monoclinic Zr6NbMoC8 (C2/m), neutral vacancy on the Zr sublattice (V_{Zr}) (site 2 of 3), 48-atom cell by r2SCAN -> average nearest-neighbor outward relaxation at the defect site 0.134 angstrom, largest host-atom relaxation distance 0.145 angstrom
orthorhombic Ta3Nb3As2P4 (Imm2), neutral vacancy on the P sublattice (V_{P}) (site 1 of 4), 48-atom cell by r2SCAN -> average nearest-neighbor outward relaxation at the defect site 0.021 angstrom, largest host-atom relaxation distance 0.075 angstrom
rhombohedral Na2CaSnBr6 (R3), neutral vacancy on the Na sublattice (V_{Na}) (site 1 of 2), 30-atom cell by r2SCAN -> average nearest-neighbor outward relaxation at the defect site 0.071 angstrom, largest host-atom relaxation distance 0.255 angstrom
tetragonal Ca2InGa3Al4 (P-4m2), neutral vacancy on the Ga sublattice (V_{Ga}) (4-fold site), 40-atom cell by r2SCAN -> average nearest-neighbor outward relaxation at the defect site -0.133 angstrom, largest host-atom relaxation distance 0.179 angstrom
triclinic SrPd2Bi2 (P-1), neutral Sr-on-Bi antisite (Sr_{Bi}) (4-fold site), 30-atom cell by r2SCAN -> average nearest-neighbor outward relaxation at the defect site 0.145 angstrom, largest host-atom relaxation distance 0.208 angstrom
Ga3Al3As5Sb (Pm), neutral As vacancy (site 2 of 5), 24-atom cell by r2SCAN -> average nearest-neighbor outward relaxation at the defect site -0.188 angstrom, largest host-atom relaxation distance 0.675 angstrom
rhombohedral Ca3Y3AgS8 (R-3m), neutral vacancy on the Y sublattice (V_{Y}), 30-atom cell by HSE06 -> average nearest-neighbor outward relaxation at the defect site 0.079 angstrom, largest host-atom relaxation distance 0.391 angstrom
monoclinic Co3NiGe8 (C2), neutral Co-on-Ge antisite (Co_{Ge}) (site 1 of 4), 36-atom cell by r2SCAN -> average nearest-neighbor outward relaxation at the defect site -0.032 angstrom, largest host-atom relaxation distance 0.197 angstrom
rhombohedral Mg5Ni3O8 (R-3m), neutral Ni-on-Mg antisite (Ni_{Mg}) (site 1 of 3), 32-atom cell by r2SCAN -> average nearest-neighbor outward relaxation at the defect site 0.009 angstrom, largest host-atom relaxation distance 0.014 angstrom
monoclinic Ru5Pt7 (Cm), neutral vacancy on the Ru sublattice (V_{Ru}) (site 1 of 5), 36-atom cell by r2SCAN -> average nearest-neighbor outward relaxation at the defect site -0.030 angstrom, largest host-atom relaxation distance 0.115 angstrom
In3Al3P2As4 (C222), neutral As-on-Al antisite (next to 4 As), 24-atom cell by r2SCAN -> average nearest-neighbor outward relaxation at the defect site 0.131 angstrom, largest host-atom relaxation distance 0.149 angstrom
trigonal Zr2Ti3NbN6 (P3m1), neutral Ti-on-Nb antisite (Ti_{Nb}), 48-atom cell by r2SCAN -> average nearest-neighbor outward relaxation at the defect site -0.058 angstrom
tetragonal Mg2Sc2Au2AgZn (P-4m2), neutral Sc-on-Ag antisite (Sc_{Ag}), 32-atom cell by r2SCAN -> average nearest-neighbor outward relaxation at the defect site 0.106 angstrom, largest host-atom relaxation distance 0.142 angstrom
Nb2Se3Te (P-6m2), neutral Te-on-Se antisite (site 1 of 3), 36-atom cell by r2SCAN+D3(BJ) -> average nearest-neighbor outward relaxation at the defect site 0.080 angstrom, largest host-atom relaxation distance 0.091 angstrom
orthorhombic IrCo5Al2 (Amm2), neutral vacancy on the Co sublattice (V_{Co}) (site 2 of 3), 32-atom cell by r2SCAN (remark: doubtful: a reported test of magnetic order or of stability may not show what is said of it) -> average nearest-neighbor outward relaxation at the defect site -0.039 angstrom, largest host-atom relaxation distance 0.567 angstrom
UCu5 (F-43m), neutral Cu vacancy (16-fold site), 24-atom cell by PBEsol -> average nearest-neighbor outward relaxation at the defect site 0.003 angstrom, largest host-atom relaxation distance 0.061 angstrom
Rh3Pt (P63/mmc), neutral Rh vacancy, 24-atom cell by r2SCAN -> average nearest-neighbor outward relaxation at the defect site -0.044 angstrom, largest host-atom relaxation distance 0.054 angstrom
tetragonal Ta4Mo3 (I4/mmm), neutral vacancy on the Ta sublattice (V_{Ta}) (8-fold site), 35-atom cell by r2SCAN -> average nearest-neighbor outward relaxation at the defect site -0.056 angstrom, largest host-atom relaxation distance 0.064 angstrom
cubic Sr8Rh5 (Pm-3m), neutral vacancy on the Sr sublattice (V_{Sr}), 26-atom cell by r2SCAN -> average nearest-neighbor outward relaxation at the defect site 0.226 angstrom, largest host-atom relaxation distance 0.593 angstrom
orthorhombic Ti12InSn3 (Pmmm), neutral vacancy on the Ti sublattice (V_{Ti}) (site 1 of 5), 32-atom cell by r2SCAN -> average nearest-neighbor outward relaxation at the defect site 0.009 angstrom, largest host-atom relaxation distance 0.209 angstrom
tetragonal La2Ni4AgSi3 (P-4m2), neutral Ni-on-La antisite (Ni_{La}), 30-atom cell by r2SCAN -> average nearest-neighbor outward relaxation at the defect site -0.070 angstrom, largest host-atom relaxation distance 0.678 angstrom
monoclinic NbTi5O12 (C2/m), neutral vacancy on the O sublattice (V_{O}) (site 4 of 5), 36-atom cell by r2SCAN -> average nearest-neighbor outward relaxation at the defect site 0.343 angstrom, largest host-atom relaxation distance 0.406 angstrom
Mo3Rh5 (Amm2), neutral Mo vacancy (site 3 of 3), 32-atom cell by r2SCAN -> average nearest-neighbor outward relaxation at the defect site -0.022 angstrom, largest host-atom relaxation distance 0.126 angstrom
tetragonal CsCuF3 (I4/mcm), neutral vacancy on the Cu sublattice (V_{Cu}), 30-atom cell by r2SCAN -> average nearest-neighbor outward relaxation at the defect site 0.572 angstrom, largest host-atom relaxation distance 0.949 angstrom